## SrCaGe (P-62m)
PET-MAD-S 1.6 (machine-learned potential) results
E_f: -0.70 eV per atom